First-principles data

AlSb (space group F-43m), interstitial K; r²SCAN+rVV10; Q_Bader(K), q = +1: 0.60 e
zinc-blende ZnSe, K on Zn's site; DFT-r2SCAN; Q_Bader(K), q = +1: 0.79 e; Q_Bader(K), q = -1: 0.75 e